Calculated properties

r2SCAN gives Cr(Al) in AlN (in its lowest form at each charge) (remark: not checked against measurements) a lowest eigenvalue of the elastic dipole tensor in charge state 0 (positive for lattice expansion) of 0.7 eV, a second-largest principal component of the elastic dipole tensor for charge state 0 (positive if the defect expands the lattice) of 3.2 eV and a maximum eigenvalue of the elastic dipole tensor Pij for q = 0 (positive = expansive) of 7.5 eV. r2SCAN gives Si on Hf's site in HfO2 (space group Pca21) (in its lowest form at each charge) (remark: the supercell may bias an open shell's anisotropy; not checked against measurements) a P_min (q = -1, EF at VBM), lowest principal value of the elastic dipole tensor Pij (P > 0 for expansion) of 2.3 eV, an intermediate principal value of the force dipole tensor (elastic dipole, positive for dilation of the crystal) in the -1 charge state, EF at the valence band top of 4.1 eV and a maximum principal elastic dipole, charge -1, EF − E_VBM = 0 (positive for expansion) of 6.6 eV.